DFT results

| Formula | Symmetry | Case | Functional | Remark | Result |
|---|---|---|---|---|---|
| monoclinic HfCl2Br2 | P2/c, #13 | S_Br center, 1 of 12 replaced | r2SCAN | doubtful: it includes the strain energy of another functional's geometry | energy of substitution 2.4 eV |
| Ca3SnSe4 | - | (110) surface slab, parent-cubic {100} orientation, thickness of about 12 Å, with replacement of the outermost calcium by zinc | HISS | doubtful: the k-points may have missed a band edge, or a crossing of bands | computed energy band gap 0.7 eV |
| triclinic BaRh2Si9 | P-1, #2 | - | HSE06 | - | computed largest spacing between adjacent energy levels near the Fermi level 0.337 eV; computed gap between the highest occupied and lowest unoccupied levels 0.337 eV |
| orthorhombic TaNb3Pd8 | Immm, #71 | - | MS-B86bl | doubtful: it includes the strain energy of another functional's geometry | formation energy from the elements -0.4 eV/atom |
| tetragonal MgNb2Rh3 | P4/mmm, #123 | - | BEEF-vdW | doubtful: it includes the strain energy of another functional's geometry | formation energy from the elements -0.5 eV/atom |
| (001)-oriented tetragonal elemental rubidium surface | I4/mmm, #139 | film 16.0 angstroms in thickness | MS1 | doubtful | electronic density of states near the Fermi level (within about 0.2 eV) 1.036 states/eV per atom |
| orthorhombic InGa3Al2N6 | C222, #21 | - | DD-r2SCANH | - | computed largest spacing between adjacent energy levels near the Fermi level 3.625 eV; computed gap between the highest occupied and lowest unoccupied levels 3.625 eV |
| Ga5Al3As8 | P-4m2 | In substituting for Ga (site 2 of 2), 1 in 20 | r2SCAN | - | unit-cell parameter a 8.041 Å; c-axis lattice parameter 5.683 Å; average nearest-neighbor distance at the 4-coordinate dopant site 2.598 Å; per-atom volume change ΔV/V0 0.713 % |